{"formula": "RhF5* on Rh(111)", "xc": "detailed balance with unit sticking on optB88-vdW//rev-vdW-DF2", "remark": "the same calculation in rev-vdW-DF2 missed its lab check on binding energies", "desorption rate constant at 200 °C, log10(k/s⁻¹)": -32.6, "desorption rate constant at 300 °C, log10(k/s⁻¹)": -23.8, "desorption rate constant at 400 °C, log10(k/s⁻¹)": -17.6}
{"formula": "initially clean Si(100)-p(2×2) with buckled dimers after adsorption of 5.1 HCl molecules per nm²", "case": "reaction HCl(g) → HCl(surface, split or whole), surface area of 1.18 nm² per cell", "xc": "r2SCAN+rVV10", "remark": "this method missed its lab check on metals; a rebuilt layer, which a real surface needn't reach", "average reaction energy from zero to this coverage [eV]": -2.30, "mean ΔE_rxn from 3.4 nm⁻² up to this coverage [eV]": -0.89}
{"formula": "(101)-oriented α-cristobalite SiO2 with 4.9 single surface silanol groups per square nanometer", "case": "etch step (*O)3Si(CF3) + HCl(g) → (*O)2SiCl(CF3) + *OH (HCl breaking the Si-O back bond), simulation cell of 1.63 nm²", "xc": "RPBE//r2SCAN+rVV10", "remark": "not checked against measurements", "adsorption energy ΔE_ads of the unreacted species (more negative = more strongly bound) [eV]": -0.07, "energy of the product state with respect to the non-interacting reactants [eV]": 0.68, "ΔE_rxn (separated reactants → product, best site found) [eV]": 0.58}
{"formula": "transition state of the gas-phase reaction Hf(CH3O)(MeCp)2(CH3) + cyclo[NHSiH2NHSiH2] → Hf(cyclo[NSiH2NHSiH2])(MeCp)2(CH3) + CH3OH", "case": "singlet path; second reactant: a molecular model of a silazane ring of two Si; surface modeled: silicon nitride", "xc": "ωB97X-D3(BJ)", "r(Hf–O) for the bond being broken [Å]": 2.32, "Mayer bond index of the breaking Hf···O bond": 0.52, "r(H–N) for the bond being broken [Å]": 1.26, "Mayer bond index of the breaking H···N bond": 0.39, "bond-forming Hf···N distance [Å]": 2.29, "BO_Mayer(Hf–N) of the forming bond": 0.58}
{"formula": "HfNi2Si2", "sg": "I4/mmm", "xc": "LAK", "remark": "not checked against measurements", "ballistic-limit conductance per cross-sectional area, current crossing the (001) plane [×10¹⁵ S/m²]": 0.905, "ballistic-limit conductance per cross-sectional area, current crossing the (100) plane [×10¹⁵ S/m²]": 0.685, "ballistic-limit conductance per cross-sectional area, current crossing the (110) plane [×10¹⁵ S/m²]": 0.651, "ballistic-limit conductance per cross-sectional area, current crossing the (101) plane [×10¹⁵ S/m²]": 0.730, "ballistic-limit conductance per cross-sectional area, current crossing the (111) plane [×10¹⁵ S/m²]": 0.664, "mean ballistic G/A, averaged over all planes [×10¹⁵ S/m²]": 0.761}
{"formula": "bare Pt(111)", "case": "reaction HfCp2Cl2 → Hf(C5H5)2Cl* + Cl* (HfCp2Cl2 = dichlorobis(cyclopentadienyl)hafnium), 1.07 nm² cell, gas at 10 Pa", "xc": "transition-state theory on rev-vdW-DF2//r2SCAN+rVV10", "remark": "this method missed its lab check on sticking probabilities; a lower, reacted state exists; its electronic state is in doubt; the product can fall back, so it assumes a further step that takes 1 s; the saddle covers only part of the step; the saddle may be that of another motion", "log10 of the net rate per site in s⁻¹ at 150 °C, ignoring competing reactions": -2.5, "log10 of the net rate per site in s⁻¹ at 250 °C, ignoring competing reactions": -4.6, "log10 of the net rate per site in s⁻¹ at 350 °C, ignoring competing reactions": -6.1, "log10 of the net rate per site in s⁻¹ at 450 °C, ignoring competing reactions": -7.1}
{"formula": "Mg and Hf co-doped wurtzite GaN (16.7% and 16.7% of cation sites, respectively)", "case": "(0001) film, εxx = εyy = -2%, single SQS cell (Ga32Mg8Hf8N48)", "xc": "r2SCAN+rVV10", "remark": "not checked against measurements", "k_t² [%]": 3.7}
{"formula": "gas-phase dissociation Si(tBu)Cl2⁺ → SiCl2 + tBu⁺", "xc": "ωB97M-V//ωB97X-D3(BJ)", "remark": "not checked against measurements; unsure, as CCSD(T) disagrees", "dissociation energy at 0 K [eV]": 1.26}
{"formula": "the aqueous cleavage of the Si-O bond of SiH2(SiH3)-OH (a cluster model of silicon) by HF2⁻", "case": "3 further explicit waters, etchant at 1 mol/L, associative path", "xc": "DLPNO-CCSD(T)/CBS//B3LYP-D4 plus ωB97M-V/SMD solvation", "remark": "this method missed its lab check; the change with temperature is unreliable", "common logarithm of the transition-state theory (TST) rate per bond per second in 1 molar etchant at 80 °C": 2.2}
{"formula": "reaction Ti(CH3CH(CH3)O)2(NH)* + H* → Ti(CH3CH(CH3)O)(NH)* + CH3CH(CH3)OH* on N/Ti-terminated TiN(100)", "xc": "RPBE//rev-vdW-DF2", "remark": "this method puts whole depositions too far uphill", "ΔE_rxn (species adsorbed separately) [eV]": 1.19}
{"formula": "BaSnO3 (perovskite)", "case": "(110) film at -2% biaxial strain, space group Cmmm", "xc": "r2SCAN+rVV10", "remark": "not checked against measurements; functionals give different space groups", "O character of the VBM": 0.99, "Sn weight at the conduction band minimum (CBM)": 0.70, "O weight at the conduction band minimum (CBM)": 0.30}
{"formula": "subsurface interstitial N under the W(110) surface", "case": "1.8 N atoms/nm², most stable site 2.15 to 4.3 Å deep", "xc": "RPBE on rescaled rev-vdW-DF2 geometries", "remark": "the same calculation in rev-vdW-DF2 missed its lab check on pure metals", "N absorption energy E_abs referenced to gas-phase NH3 − 3/2 H2 (negative values are exothermic) [eV]": 2.55, "E_rel with respect to N_ads [eV]": 3.30}